PET-OMAD-S+D3(BJ) (machine-learned potential) predicts that ordered Ge0.125Si0.875C [P-4m2, #115] has an elastic modulus C44 of 219.8 GPa, a Poisson's ratio from the Hill-averaged bulk and shear moduli of 0.188, a hardness (Vickers, empirical estimate) of 25.66 GPa, a longitudinal sound velocity vl (polycrystalline) of 10.98 km/s, a transverse sound velocity vt of the polycrystalline aggregate of 6.809 km/s and a θD^el of 1026 K.